Calculated properties

Within DD-r2SCANH, wolframite-type scandium tantalate is found to have a calculated largest energy gap near the Fermi level of 6.578 eV and a calculated energy of the lowest unoccupied state relative to the highest occupied state of 6.578 eV.

Within r2SCAN, Sn2NiF6 (P-3) is found to have a net magnetic moment μ of 0.2 Bohr magnetons per atom.

Within PBEsol, a (100)-oriented surface of TaNb2Si2 (P4/mbm) (10.0 Å film) is found to have a surface energy of 2.7 J/m2.

The (100) surface of LiNbWO6 (P-421m) (9.4 Å film) was studied in sX-LDA, where its VBM depth below vacuum equals 9.2 eV.

Within LDA, a neutral Se vacancy (site 2 of 4) in Ge6SSe4Te (P1) (24-atom cell) is found to have a calculated energy of the lowest unoccupied state relative to the highest occupied state of 0.000 eV.

V2CdBr6 (C2/m) was studied in rev-vdW-DF2, where its enthalpy of formation equals -1.1 eV/atom.

Neutral S on the In site (site 2 of 2) in In2Ga2S3Se (R3m) (32-atom cell) was studied in r2SCAN+D3(BJ), where its calculated largest energy gap near the Fermi level equals 0.555 eV and its calculated energy of the lowest unoccupied state relative to the highest occupied state equals 0.448 eV.

Within optB86b-vdW, a Zr substitutional on Sc in ScBr2I (C2/m) (1 in 8) (remark: doubtful: it includes the strain energy of another functional's geometry) is found to have a substitutional energy of 1.8 eV.